Simulation summary

## hexagonal niobium diboride (NbB2) (#191), interstitial aluminum diffusion
r²SCAN results
remark: not checked against measurements; the ideal crystal is unstable in this method
migration barrier within the (001) plane: 3.61 eV
upper bound on the migration barrier for three-dimensional diffusion: 3.73 eV
formation energy of the highest transition state for Al migration, referenced to bulk Al: 11.59 eV
energy of the true interstitial relative to the lowest-energy configuration, in which it occupies a host site: 3.38 eV
activation energy for migration as a true interstitial, with no stop on a host atom's site: 0.27 eV

## cubic rhodium aluminide (RhAl) (#221), vacancy-mediated migration of tantalum, substituting for Rh, as a complex with a vacant Rh site
PBEsol on r²SCAN geometries results
remark: not checked against measurements; an upper bound; activation energies built on it missed their lab check
activation energy for migration in three dimensions: 3.61 eV
E_saddle,max (solute hops) − E_min (solute–vacancy pair): 2.85 eV

## HfC (Fm-3m), Pd migration by the interstitial mechanism
RPBE on r²SCAN geometries results
remark: not checked against measurements
activation energy for migration in three dimensions: 2.10 eV
formation energy of the highest transition state for Pd migration, referenced to bulk Pd: 8.80 eV
energy of the true interstitial relative to the lowest-energy configuration, in which it occupies a host site: 1.42 eV
activation energy for migration as a true interstitial, with no stop on a host atom's site: 0.68 eV

## hexagonal hafnium metal (Hf) (#194), vacancy-mediated migration of chromium, substituting for Hf, as a complex with a vacant Hf site
r²SCAN results
remark: not checked against measurements
migration barrier within the (001) plane: 0.85 eV
upper bound on the migration barrier for three-dimensional diffusion: 0.90 eV
E_saddle,max (solute hops) − E_min (solute–vacancy pair): 0.85 eV
Eb(solute–vacancy), with Eb > 0 for attraction: 0.03 eV

## diffusion of the Mo vacancy along the coincidence interface of tetragonal MoSi2(110) with N-terminated TiN(111), 4:9 supercell match, relative rotation 0.1°, with the strain (0.9% and 0.6%) applied to TiN
RPBE results
remark: the same calculation in r2SCAN missed its lab check; an idealized interface; not relaxed in its magnetic state
migration energy barrier in the [-111] direction: 1.72 eV
Ea for in-plane migration perpendicular to [-111]: 1.72 eV
lowest-direction migration energy relative to bulk: -3.61 eV
migration barrier in the easiest direction minus the bulk's, plus the segregation energy: -6.38 eV

## diffusion of the pair of substitutional Zr and a vacancy on Al sites along the Σ3 (112)[1-10] symmetric tilt grain boundary in L12 Al3Sc
r²SCAN results
remark: not checked against measurements
migration energy barrier in the [1-10] direction: 2.90 eV
migration energy barrier in the [11-1] direction: 2.89 eV
lowest-direction migration energy relative to bulk: 1.73 eV
migration barrier in the easiest direction minus the bulk's, plus the segregation energy: -0.77 eV

## diffusion of the interstitial N along the Σ9 (221)[1-10] symmetric tilt grain boundary in CsCl-type RuAl
PBEsol results
remark: not checked against measurements
migration energy barrier in the [1-10] direction: 1.44 eV
migration energy barrier in the [11-4] direction: 1.99 eV
lowest-direction migration energy relative to bulk: -0.36 eV
migration barrier in the easiest direction minus the bulk's, plus the segregation energy: -1.04 eV

## Ag (Fm-3m), Na migration by the vacancy mechanism, on Ag's site, paired with a vacancy of Ag
PBEsol on r²SCAN geometries results
remark: not checked against measurements
activation energy for migration in three dimensions: 0.68 eV
E_saddle,max (solute hops) − E_min (solute–vacancy pair): 0.23 eV
Eb(solute–vacancy), with Eb > 0 for attraction: 0.12 eV

## cubic Ru1 Ti1 (#221), vacancy-mediated migration of manganese, substituting for Ti, as a complex with a vacant Ti site
PBEsol on r²SCAN geometries results
remark: not checked against measurements; an upper bound; a lower path may be missing; activation energies built on it missed their lab check
activation energy for migration in three dimensions: 2.65 eV
E_saddle,max (solute hops) − E_min (solute–vacancy pair): 2.48 eV

## cubic Al1 Ir1 (#221), vacancy-mediated migration of cobalt, substituting for Ir, as a complex with a vacant Ir site
PBEsol on r²SCAN geometries results
remark: not checked against measurements; an upper bound; activation energies built on it missed their lab check
activation energy for migration in three dimensions: 4.55 eV
E_saddle,max (solute hops) − E_min (solute–vacancy pair): 3.18 eV

## TiN (Fm-3m), Rh migration by the vacancy mechanism, on N's site, paired with a vacancy of N
optB86b-vdW on r²SCAN geometries results
remark: not checked against measurements; activation energies built on it missed their lab check
activation energy for migration in three dimensions: 3.36 eV
E_saddle,max (solute hops) − E_min (solute–vacancy pair): 1.19 eV

## diffusion of the pair of substitutional W and a vacancy on Ta sites in bulk WC-type TaN
RPBE results
remark: not checked against measurements; not relaxed in its magnetic state
migration activation energy: 3.66 eV

## hexagonal Al1 N1 Ti2 (#194), vacancy-mediated migration of hafnium, substituting for Al, as a complex with a vacant Al site
r²SCAN results
remark: not checked against measurements; an upper bound; activation energies built on it missed their lab check
migration barrier within the (001) plane: 0.88 eV
E_saddle,max (solute hops) − E_min (solute–vacancy pair): 0.64 eV

## cubic scandium(III) oxide, vacancy-mediated zirconium diffusion on the scandium sublattice, path: the lowest for long-range travel, charge -2
HSE06 results
remark: not checked against measurements
migration barrier Em: 3.08 eV

## Re (P63/mmc), Os migration by the vacancy mechanism, on Re's site, paired with a vacancy of Re
PBEsol on r²SCAN geometries results
remark: not checked against measurements
activation energy for migration in three dimensions: 2.31 eV
E_saddle,max (solute hops) − E_min (solute–vacancy pair): 2.31 eV
Eb(solute–vacancy), with Eb > 0 for attraction: 0.03 eV

## bcc niobium metal, vacancy-mediated titanium diffusion on the niobium sublattice, path: the lowest for long-range travel
RPBE results
remark: an unconfirmed saddle
migration barrier Em: 0.51 eV

## MoP (P-6m2), Ir migration by the vacancy mechanism, on P's site, paired with a vacancy of P
PBEsol on r²SCAN geometries results
remark: not checked against measurements; an upper bound; activation energies built on it missed their lab check
migration barrier within the (001) plane: 1.92 eV
upper bound on the migration barrier for three-dimensional diffusion: 3.68 eV
E_saddle,max (solute hops) − E_min (solute–vacancy pair): 1.32 eV

## TiAlN2 (I41/amd), Re migration by the interstitial mechanism, an ordered alloy
PBEsol on r²SCAN geometries results
remark: not checked against measurements
activation energy for migration in three dimensions: 1.43 eV
formation energy of the highest transition state for Re migration, referenced to bulk Re: 12.45 eV

## hexagonal La2O3 (P-3m1), Zr migration by the interstitial mechanism, path: the lowest for long-range travel within one plane, charge +2
HSE06 results
remark: not checked against measurements
migration barrier Em: 2.07 eV

## orthorhombic molybdenum hemicarbide (Mo2C) (#60), interstitial magnesium diffusion, axes a < c < b
PBEsol on r²SCAN geometries results
remark: not checked against measurements
diffusion barrier along [001]: 0.88 eV
activation energy for migration in three dimensions: 1.98 eV
formation energy of the highest transition state for Mg migration, referenced to bulk Mg: 6.58 eV

## hexagonal tantalum diboride (TaB2) (#191), vacancy-mediated migration of nickel, substituting for Ta, as a complex with a vacant Ta site
RPBE on r²SCAN geometries results
remark: not checked against measurements; activation energies built on it missed their lab check
migration barrier within the (001) plane: 4.67 eV
upper bound on the migration barrier for three-dimensional diffusion: 7.34 eV
E_saddle,max (solute hops) − E_min (solute–vacancy pair): 4.67 eV

## NbN (P-6m2), Ca migration by the vacancy mechanism, on Nb's site, paired with a vacancy of Nb
PBEsol on r²SCAN geometries results
remark: not checked against measurements; a structure wasn't relaxed in its final electronic state; activation energies built on it missed their lab check
migration barrier within the (001) plane: 3.12 eV
upper bound on the migration barrier for three-dimensional diffusion: 3.51 eV
E_saddle,max (solute hops) − E_min (solute–vacancy pair): 1.09 eV

## cubic ruthenium monosilicide (RuSi) (#221), vacancy-mediated migration of chromium, substituting for Ru, as a complex with a vacant Ru site
PBEsol on r²SCAN geometries results
remark: not checked against measurements; an upper bound; sensitive to the numerical settings; activation energies built on it missed their lab check
activation energy for migration in three dimensions: 3.59 eV
E_saddle,max (solute hops) − E_min (solute–vacancy pair): 3.34 eV

## diffusion of the pair of substitutional B and a vacancy on Si sites along the (114)[1-10] symmetric tilt grain boundary in C11b MoSi2
PBEsol results
remark: not checked against measurements
migration energy barrier in the [1-10] direction: 1.43 eV
migration energy barrier in the [22-1] direction: 2.72 eV
lowest-direction migration energy relative to bulk: 0.82 eV
migration barrier in the easiest direction minus the bulk's, plus the segregation energy: -2.58 eV

## 3C-carborundum, interstitial tantalum diffusion, path: the lowest for long-range travel, charge +4
PBEsol results
remark: not checked against measurements
migration barrier Em: 2.08 eV
activation volume for migration (positive when the barrier increases with pressure): 1.4 Å3
rate of change of the diffusion barrier with equibiaxial tensile strain in the (001) plane, lowest value over orientations: -103 meV/%
strain derivative of the migration barrier for biaxial strain in the (001) plane (tensile positive), maximum over orientations: 30 meV/%
lower limit over orientations of the slope of hopping barrier versus tensile strain, uniaxial loading along [110]: -67 meV/%
max. dE_m/dε over orientations (uniaxial stress ∥ [110], tensile ε > 0): 47 meV/%

## diffusion of the Ru self-interstitial along the coincidence interface of RuAl(110) with Ti-terminated TiN(111), 13:21 supercell match, relative rotation 11.3°, with the strain (1.7% and -1.2%) applied to TiN
RPBE results
remark: the same calculation in r2SCAN missed its lab check; an idealized interface
migration energy barrier in the [001] direction: 1.07 eV
migration energy barrier in the [1-10] direction: 1.07 eV
lowest-direction migration energy relative to bulk: 1.01 eV
migration barrier in the easiest direction minus the bulk's, plus the segregation energy: -0.75 eV

## tetragonal niobium trialuminide (NbAl3) (#139), vacancy-mediated migration of tungsten, initial configuration W on Al site plus V(Al), ground-state pair has W shifted to the Nb site
optB86b-vdW on r²SCAN geometries results
remark: not checked against measurements; an upper bound; activation energies built on it missed their lab check
migration barrier within the (001) plane: 1.22 eV
upper bound on the migration barrier for three-dimensional diffusion: 1.76 eV
E_saddle,max (solute hops) − E_min (solute–vacancy pair): 1.17 eV

## theta-aluminium oxide, vacancy-mediated yttrium diffusion on the aluminum sublattice, path: the lowest for long-range travel along one line, charge -3
PBEsol results
remark: not checked against measurements
migration barrier Em: 2.94 eV

## Ti3SiC2 (P63/mmc), Zn migration by the interstitial mechanism
optB86b-vdW on r²SCAN geometries results
remark: not checked against measurements
migration barrier within the (001) plane: 0.16 eV
upper bound on the migration barrier for three-dimensional diffusion: 7.08 eV
formation energy of the highest transition state for Zn migration, referenced to bulk Zn: 1.57 eV

## hexagonal vanadium aluminium carbide (V2AlC) (#194), interstitial indium diffusion
RPBE on r²SCAN geometries results
remark: not checked against measurements
migration barrier within the (001) plane: 0.99 eV
upper bound on the migration barrier for three-dimensional diffusion: 8.18 eV
formation energy of the highest transition state for In migration, referenced to bulk In: 5.29 eV
energy of the true interstitial relative to the lowest-energy configuration, in which it occupies a host site: 0.95 eV
activation energy for migration as a true interstitial, with no stop on a host atom's site: 7.46 eV

## hexagonal niobium disilicide (NbSi2) (#180), vacancy-mediated migration of gallium, substituting for Si, as a complex with a vacant Si site
r²SCAN results
remark: not checked against measurements; activation energies built on it missed their lab check
migration barrier within the (001) plane: 0.74 eV
upper bound on the migration barrier for three-dimensional diffusion: 0.91 eV
E_saddle,max (solute hops) − E_min (solute–vacancy pair): 0.61 eV

## tetragonal tantalum metal (Ta) (#136), interstitial iron diffusion
optB86b-vdW on r²SCAN geometries results
remark: not checked against measurements; activation energies built on it missed their lab check
activation energy for migration in three dimensions: 1.26 eV